compound, system, method, remark, mixing enthalpy ΔH_mix with respect to In2S3 and In2Te3 in the same 2D structure [meV per atom]
In2Te2S, freestanding sheet, PET-OMAD-S (machine-learned potential), doubtful: the cell and its end members may not have kept one structure, 68.09